{"compound": "clean (100)-oriented TiN surface", "system": "reaction [C4H9S]* + RuCp2 → C5H5* + [C4H9S]Ru(C5H5) (RuCp2 = bis(cyclopentadienyl)ruthenium) at a full inhibitor layer of butanethiol (bound by BuSH → C4H9S* + ½ H2; 5.6 per nm²), in-plane cell area 1.78 nm², pressure of the gas 10 Pa", "method": "transition-state theory on r²SCAN+rVV10", "remark": "not checked against measurements; from a constrained structure, not a true saddle; the final products' energy is unknown; the reference layer relaxed to a lower form; with estimated vibrations", "lg(r_net / s⁻¹) per site, competing pathways excluded, T = 150 °C": -78.3, "lg(r_net / s⁻¹) per site, competing pathways excluded, T = 250 °C": -63.3, "lg(r_net / s⁻¹) per site, competing pathways excluded, T = 350 °C": -53.1}
{"compound": "hydrolytic Si–N scission mediated by aqueous HF in a SiF3-N(SiH3)2 cluster representing silicon nitride", "system": "3 additional explicit water molecules, 1 M etchant, associative mechanism", "method": "PBE0-D3(BJ)/SMD//B3LYP-D4", "remark": "this method missed its lab check; the change with temperature is unreliable; a structure keeps a stray imaginary mode; ωB97M-V's Si-N barriers are far below those from measured etch rates", "log10 k (Eyring, per bond, k in s⁻¹, 80 °C, 1 M etchant)": 2.9}
{"compound": "OH-terminated bixbyite In2O3(111) with a bridging OH density of 3.4 nm⁻²", "system": "surface In atom (bonded to 5 O, and to S of the adsorbate; 1.6 Å below the adsorbate-free surface's top heavy atom) beside reacted EtSH (split into C2H5S (on In) and H (on O)), adsorption density 0.56 nm⁻²", "method": "r²SCAN on r²SCAN+rVV10 geometries", "remark": "other products may be lower", "ground-state q_Bader(In) [e]": 1.81, "final-state partial charge on In from Bader analysis, including the charge of the core hole [e]": 2.19}
{"compound": "TaN", "space_group": "P-6m2", "system": "Co migration by the interstitial mechanism", "method": "PBEsol on r²SCAN geometries", "remark": "not checked against measurements", "migration barrier in all three dimensions [eV]": 4.33, "E_sol of Co at the highest saddle point (μ_Co = E_bulk) [eV]": 10.63}
{"compound": "WSi2 (tungsten silicide)", "space_group": "I4/mmm, #139", "system": "vacancy-mediated Co diffusion, at a W lattice site with a paired W vacancy, rich limits bounded by the pure elements or by spontaneously forming vacancies, no competing compounds included", "method": "PBEsol on r²SCAN geometries", "remark": "the same calculation in r2SCAN missed its lab check; may not be converged with the cell's size; an upper bound; diffusion in real samples may be far faster", "activation energy for diffusion including vacancy formation in the tungsten-rich limit [eV]": 9.40, "activation energy for diffusion including vacancy formation in the silicon-rich limit [eV]": 8.06}
{"compound": "lone gallium atom on a free-standing one-layer 1H-MoS2 membrane with a top-side S vacancy dimer", "method": "r²SCAN+rVV10", "remark": "not checked against measurements", "through-layer migration barrier for an atom landing on the upper face, relative to its landing site [eV]": 3.42, "penetration barrier from below, relative to the landing site [eV]": 3.17}
{"compound": "Y-doped tetragonal (P42/nmc) HfO2 with Y on 6.25% of cation sites and compensating vacancies on 1.56% of O sites", "system": "relaxed lattice parameters and positions (zero stress), one Hf30Y2O63 SQS, no configurational averaging", "method": "HSE", "remark": "not checked against measurements; the tetragonal cell is distorted, and is tetragonal only on average", "theoretical energy gap (counting any defect levels) [eV]": 6.1}
{"compound": "amorphous In-Ga-Zn oxide (In:Ga:Zn = 4:2:3)", "system": "O atom (of a hydroxyl; neighbours In at 2.22 Å (which has 6 O), In at 2.29 Å (6 O), In at 2.36 Å (7 O); H at 0.971 Å; 0.97 Å from the defect) at interstitial H (charge +1; as a hydroxyl; nearest metals In at 2.7 Å, Ga at 2.7 Å, In at 2.8 Å, In at 2.8 Å and Ga at 3.2 Å), 1 eV broadening, energy scale calibrated to ZnO's measured peak", "method": "r²SCAN with half a core hole", "remark": "not checked against measurements; a learned potential made the glass", "cross section at the 1st of 2 maxima in the O K-edge NEXAFS spectrum [Mb]": 1.28, "O K-edge absorption cross section at the 2nd of 2 peaks [Mb]": 1.14}
{"compound": "solid Cu(C8H14NO)2 (C8H14NO has SMILES CC([O-])=CC(C)=NC(C)C)", "system": "molecular crystal, space group C2/c, 2 formula units per primitive cell", "method": "PBE0-D4//rev-vdW-DF2", "remark": "the same calculation in rev-vdW-DF2 missed its lab check on differences between like compounds", "static sublimation energy without vibrational contributions [kJ/mol]": 110.4, "molar sublimation enthalpy Δ_subH_m(298 K) [kJ/mol]": 106.5, "D4 dispersion correction to the static sublimation energy [kJ/mol]": 121.2}
{"compound": "Al7BN8", "space_group": "Cm", "system": "interstitial As, an ordered alloy", "method": "r²SCAN", "remark": "the spin is unsure; a lower state may be missing", "unpaired electron number in the q = -3 state": 0.0, "m_loc(As), q = +2, PAW-sphere projection [μB]": 0.21, "m_loc(As), q = 0, PAW-sphere projection [μB]": 0.32, "m_loc(As), q = -2, PAW-sphere projection [μB]": 0.03}
{"compound": "the gas-phase dissociative ionization e⁻ + H3PO4 → PO(OH)2 + OH⁺ + 2 e⁻", "system": "parent molecule: phosphoric acid", "method": "CCSD(T)//ωB97X-D3(BJ)", "remark": "not checked against measurements", "thermochemical reaction threshold ΔE(0 K) [eV]": 18.13}
{"compound": "amorphous Al2O3 film surface with an areal OH density of 7.2/nm²", "system": "reaction AcOH → OAc* + H* (by O-H scission; AcOH = acetic acid), lateral cell area: 1.11 nm²", "method": "ωB97M-V//r²SCAN+rVV10", "remark": "not checked against measurements; one patch of a glass that a learned potential made; the slab has a lower form", "reaction energy to the adsorbed products relative to the separated reactants (annealed surface) [eV]": -1.49}